Formula & Symmetry & Theory & Net moment [μB per atom] \\
\hline
Hf$_{24}$Si$_{15}$Sb & Imm2 & DFT (r2SCAN) & 0.0 \\